* Pr14C14Cl9 [#7]: r2SCAN meta-GGA volume 21 Å3/atom
* Dy5Ge3B [P63/mcm]: r2SCAN meta-GGA volume 23 Å3/atom
* YFe2CmO6 [#26]: r²SCAN+U volume 12 Å3/atom
* AgMg2SnSe4 [#121]: r²SCAN+rVV10 volume 28 Å3/atom
* Sr2BiSbO6 [#14]: r2SCAN meta-GGA volume 15 Å3/atom
* Ca8PtIn2 [#12]: r2SCAN meta-GGA volume 32 Å3/atom
* RbGdCuS3 [#63]: r²SCAN+rVV10 volume 25 Å3/atom
* Sr2CoMoO6 [#12]: r²SCAN+U volume 12 Å3/atom
* HfOS [P213]: r2SCAN meta-GGA volume 15 Å3/atom
* BaCa2F [#227]: r²SCAN+rVV10 volume 38 Å3/atom
* Cs2Cd2AsP [P4mm]: r²SCAN+rVV10 volume 30 Å3/atom
* Pb3Po2At2 [#12]: r²SCAN+rVV10 volume 40 Å3/atom
* YIr2PdB [#123]: r2SCAN meta-GGA volume 15 Å3/atom
* CoRh2Te6 [#12]: r²SCAN+rVV10 volume 24 Å3/atom
* Rb2(N3)Br [#127]: r²SCAN+rVV10 volume 23 Å3/atom
* LiPuZrS4 [#74]: r2SCAN meta-GGA volume 24 Å3/atom
* Zr2Ni2GaSb [#122]: r2SCAN meta-GGA volume 18 Å3/atom
* Sr2CuN2 [#139]: r2SCAN meta-GGA volume 18 Å3/atom
* MnZrO3 [#161]: r²SCAN+U volume 12 Å3/atom
* La3Rh2Ir [#12]: r2SCAN meta-GGA volume 25 Å3/atom
* RbAg(SO4)2 [#12]: r2SCAN meta-GGA volume 14 Å3/atom
* NaPdH2F8 [#2]: r²SCAN+rVV10 volume 12 Å3/atom
* FeCo6Pt [#12]: r2SCAN meta-GGA volume 12 Å3/atom
* RbTbGeBr6 [#149]: r²SCAN+rVV10 volume 36 Å3/atom